{"formula": "amorphous Al₂O₃ with an OH density of 7.2 per nm², holding the product of O-H* + MoOF₄ → O-MoOF₃* + HF", "case": "reaction MoOF3* + H2 → MoHOF2* + HF, simulation cell cross-section 1.11 nm²", "xc": "r²SCAN+rVV10", "remark": "not checked against measurements; one patch of a glass that a learned potential made; the slab has a lower form", "reaction energy (from the separated reactants to the adsorbed products) [eV]": 1.11, "reaction energy (from the separated reactants to the separated products) [eV]": 1.36, "desorption energy of the gaseous product [eV]": 0.25}
{"formula": "amorphous MoO3 with 4.1 OH per nm² (a model of molybdenum's native oxide), carrying the product of Ru(dmbd)(CO)3 → Ru(dmbd)(CO)2* + CO", "case": "reaction Ru(dmbd)(CO)2* + H2 → RuH(dmbd)(CO)2* + H* (with that H on an atom that held the fragment), simulation cell cross-section 1.46 nm²", "xc": "HSE06-D3(BJ)//r²SCAN+rVV10", "remark": "not checked against measurements; a structure isn't fully relaxed; its electronic state is in doubt; one patch of a glass that a learned potential made; the precursor's own reaction is doubtful; the reference surface relaxed to a lower form", "reaction energy (from the separated reactants to the adsorbed products) [eV]": -1.03}
{"formula": "Cu2O(100) with 5.6 bridging OH per nm² (a model of copper's native oxide), carrying the product of O-H* + RuCpEt(CO)2 → O-RuEt(CO)2* + CpH", "case": "reaction RuEt(CO)2* + H2 → RuH(CO)2* + C2H6, simulation cell cross-section 1.43 nm²", "xc": "optB88-vdW//r²SCAN+rVV10", "remark": "not checked against measurements; its electronic state is in doubt; the path was followed in a higher electronic state; the precursor's own reaction is doubtful", "reaction energy (from the separated reactants to the adsorbed products) [eV]": 0.29, "desorption energy of the gaseous product [eV]": 0.37}
{"formula": "W(110), with half a layer of O in threefold hollows (2×1)", "case": "reaction [C4H9S]* + MoCl5 → Cl* + [C4H9S]MoCl4* at a full inhibitor layer of butanethiol (bound by BuSH → C4H9S* + ½ H2; 5.3 per nm²), less one molecule per cell,, 1.70 nm² cell", "xc": "r²SCAN+rVV10", "remark": "not checked against measurements; the reference layer relaxed to a lower form", "reaction energy (from the separated reactants to the adsorbed products) [eV]": -1.82, "reaction energy (from the separated reactants to the separated products) [eV]": 0.31}
{"formula": "NH₂/NH-terminated amorphous Si₃N₄ (4.3 NH₂/nm², 4.3 NH/nm²)", "case": "reaction N-H* + HfCl4 → N-HfCl3* + HCl at a full inhibitor layer of pinacolborane (bound by HBpin + H* → BC6H12O2* + H2; 1.7 per nm²), simulation cell cross-section 1.16 nm²", "xc": "rev-vdW-DF2//r²SCAN+rVV10", "remark": "not checked against measurements; its edge-sharing tetrahedra may be unusually reactive; one patch of a glass that a learned potential made; the slab has a lower form", "reaction energy (from the separated reactants to the adsorbed products) [eV]": -0.47}
{"formula": "Cu(111) (clean surface)", "case": "reaction Ru(PhEt)(Et-chd) → C16H21Ru* + H* (by C-H scission; Ru(PhEt)(Et-chd) = (1-ethyl-1,4-cyclohexadiene)(ethylbenzene)ruthenium), simulation cell cross-section 1.48 nm²", "xc": "r²SCAN+rVV10", "remark": "not checked against measurements", "reaction energy (from the separated reactants to the adsorbed products) [eV]": -0.73}
{"formula": "amorphous SiO₂ with 4.1 OH per 100 Å² of surface", "case": "reaction O-H* + Ta(NtBu)(NMe2)3 → O-Ta(NHtBu)(NMe2)3* (Ta(NtBu)(NMe2)3 = (tert-butylimido)tris(dimethylamido)tantalum) at a full inhibitor layer of (dimethylamino)trimethylsilane (bound by SiMe3(NMe2) + H* → SiC3H9* + C2H7N; 2.8 per nm²), less one molecule per cell,, simulation cell cross-section 1.45 nm²", "xc": "ωB97M-V//r²SCAN+rVV10", "remark": "not checked against measurements; one patch of a glass that a learned potential made; the slab has a lower form", "reaction energy (from the separated reactants to the adsorbed products) [eV]": -1.47}
{"formula": "Si(100)-(2×1), with one NH2 and one H on each dimer, and every NH2 on the same side of the row", "case": "reaction Si-H* + MoOCl4 → Si-Cl* + MoHOCl3, 1.18 nm² cell", "xc": "r²SCAN+rVV10", "remark": "not checked against measurements", "reaction energy (from the separated reactants to the adsorbed products) [eV]": -0.93, "reaction energy (from the separated reactants to the separated products) [eV]": -0.33, "desorption energy of the gaseous product [eV]": 0.60}
{"formula": "Ge(100)-(2×1), with one H on each dimer atom", "case": "reaction Ge-H* + SnCl4 → Ge-SnCl3* + HCl, 1.28 nm² cell", "xc": "optB88-vdW//r²SCAN+rVV10", "remark": "not checked against measurements", "reaction energy (from the separated reactants to the adsorbed products) [eV]": -0.98, "desorption energy of the gaseous product [eV]": 0.24}
{"formula": "TiN(100) (clean surface)", "case": "reaction 4 PC8H18O3* → P2C16H34O5* + PC8H19O3* + PC8H17O3* + H2O* at a full inhibitor layer of octylphosphonic acid (bound by OctPO3H2 → PC8H18O3* + ½ H2; 5.0 per nm²), simulation cell cross-section 1.78 nm²", "xc": "r²SCAN+rVV10", "remark": "this method missed its lab check on layers' densities and losses; other bonds change too; the products may lie far above their lowest places", "reaction energy (to the adsorbed products) [eV]": 1.47}
{"formula": "amorphous HfO₂ with 6.7 OH per 100 Å² of surface", "case": "reaction CoCp(CO)2 → Co(CO)2* + C5H5* (CoCp(CO)2 = dicarbonyl(cyclopentadienyl)cobalt), simulation cell cross-section 1.19 nm²", "xc": "ωB97M-V//r²SCAN+rVV10", "remark": "not checked against measurements; one patch of a glass that a learned potential made", "reaction energy (from the separated reactants to the adsorbed products) [eV]": 0.42}
{"formula": "bare Pt(111)", "case": "reaction HfCl4 → HfCl3* + Cl* at a full inhibitor layer of pyridine (bound by pyridine → C5H4N* + ½ H2; 4.2 per nm²), less one molecule per cell,, 1.67 nm² cell", "xc": "rev-vdW-DF2//r²SCAN+rVV10", "remark": "not checked against measurements; the inhibitors move aside, over an unknown barrier", "reaction energy (from the separated reactants to the adsorbed products) [eV]": -1.02}
{"formula": "Ru(10-10) (clean surface)", "case": "reaction Hf(NMe2)4 → C8H23HfN4* + H* (by C-H scission; Hf(NMe2)4 = tetrakis(dimethylamido)hafnium) at a full inhibitor layer of (dimethylamino)trimethylsilane (bound by SiMe3(NMe2) → SiC5H14N* + ½ H2; 2.2 per nm²), simulation cell cross-section 0.92 nm²", "xc": "r²SCAN+rVV10", "remark": "not checked against measurements; r2SCAN+rVV10's magnetism here may be an artefact", "reaction energy (from the separated reactants to the adsorbed products) [eV]": -0.69}
{"formula": "Co(0001) (clean surface)", "case": "reaction [C4H10O3P]* + HfCl4 → Cl* + [C4H10O3P]HfCl3* at a full inhibitor layer of butylphosphonic acid (bound by BuPO3H2 → PC4H10O3* + ½ H2; 5.4 per nm²), less one molecule per cell,, simulation cell cross-section 1.47 nm²", "xc": "r²SCAN+rVV10", "remark": "not checked against measurements", "reaction energy (from the separated reactants to the adsorbed products) [eV]": -1.33}
{"formula": "wurtzite-type CoO(0001) surface with a bridging OH coverage of 5.7 nm⁻² (model of the native oxide of Co)", "case": "reaction Ru(tmm)(CO)3 → Ru(tmm)(CO)2* + CO (Ru(tmm)(CO)3 = tricarbonyl(trimethylenemethane)ruthenium) at a full inhibitor layer of aniline (bound by aniline + OH* → C6H6N* + H2O; 3.6 per nm²), less one molecule per cell,, simulation cell cross-section 1.40 nm²", "xc": "HSE06-D3(BJ)//r²SCAN+rVV10", "remark": "not checked against measurements; other bonds change too", "reaction energy (from the separated reactants to the adsorbed products) [eV]": 0.94, "reaction energy (from the separated reactants to the separated products) [eV]": 0.57}
{"formula": "amorphous WO3 with 4.1 OH per nm² (a model of tungsten's native oxide), carrying the product of Mo(C6H6)2 → Mo(C6H6)* + C6H6", "case": "reaction Mo(C6H6)* + H2 → MoH(C6H6·H)*, 1.46 nm² cell", "xc": "optB88-vdW//r²SCAN+rVV10", "remark": "not checked against measurements; one patch of a glass that a learned potential made; the path runs on past a lower product; the precursor's own reaction is doubtful; the reference surface relaxed to a lower form; the surface rearranged as it relaxed", "reaction energy (from the separated reactants to the adsorbed products) [eV]": 0.88}